Simulation summary

bare W(110) surface, reaction HfCp(OMe)3 → Hf(C5H5)(OMe)2* + OMe* (HfCp(OMe)3 = (cyclopentadienyl)trimethoxohafnium) at a full inhibitor layer of butanethiol (bound by BuSH → C4H9S* + ½ H2; 6.1 per nm²), less one molecule per cell,, 1.48 nm² cell, gas at 10 Pa by transition-state theory on optB88-vdW//r2SCAN+rVV10 (remark: not checked against measurements; from a constrained structure, not a true saddle; the final products' energy is unknown; the inhibitors move aside, over an unknown barrier; the reference layer relaxed to a lower form; with estimated vibrations) -> log10 of the net rate per site in s⁻¹ at 150 °C, ignoring competing reactions -45.9, log10 of the net rate per site in s⁻¹ at 250 °C, ignoring competing reactions -38.3, log10 of the net rate per site in s⁻¹ at 350 °C, ignoring competing reactions -33.2
amorphous HfO2 with 6.7 OH per nm², carrying the product of Ru(tmm)(CO)3 → Ru(tmm)(CO)2* + CO, reaction Ru(tmm)(CO)2* + H2 → RuH(CO)2(tmm·H)* (and then RuC6H8O2 leaves to the gas), 1.19 nm² cell, gas at 10 Pa by transition-state theory on HSE06-D3(BJ)//r2SCAN+rVV10 (remark: not checked against measurements; an upper limit; one patch of a glass that a learned potential made) -> log10 of the net rate per site in s⁻¹ at 150 °C, ignoring competing reactions -3.9, log10 of the net rate per site in s⁻¹ at 250 °C, ignoring competing reactions -2.4, log10 of the net rate per site in s⁻¹ at 350 °C, ignoring competing reactions -1.4, log10 of the net rate per site in s⁻¹ at 450 °C, ignoring competing reactions -0.6
bare TiN(100) slab, H2 adsorbed on a full inhibitor layer of diethyl sulfide (bound by Et2S → C2H5S* + C2H5*; 2.2 per nm²), 1.78 nm² cell, gas at 10 Pa by transition-state theory on r2SCAN+rVV10 (remark: this method missed its lab check on layers' densities and losses) -> log10 of the equilibrium fractional coverage of the molecular (non-dissociated) precursor state at 250 °C, ignoring its reactions -9.3
bare Ru(0001) surface, reaction Ru(tmm)(CO)3 → Ru(tmm)(CO)2* + CO* (Ru(tmm)(CO)3 = tricarbonyl(trimethylenemethane)ruthenium) at a full inhibitor layer of benzoic acid (bound by PhCOOH → C7H5O2* + ½ H2; 1.9 per nm²), less one molecule per cell,, 1.57 nm² cell, gas at 10 Pa by transition-state theory on optB88-vdW//r2SCAN+rVV10 (remark: not checked against measurements; from a constrained structure, not a true saddle; the product can fall back, so it assumes a further step that takes 1 s; with estimated vibrations) -> log10 of the net rate per site in s⁻¹ at 150 °C, ignoring competing reactions 3.4, log10 of the net rate per site in s⁻¹ at 250 °C, ignoring competing reactions 2.8, log10 of the net rate per site in s⁻¹ at 350 °C, ignoring competing reactions 2.3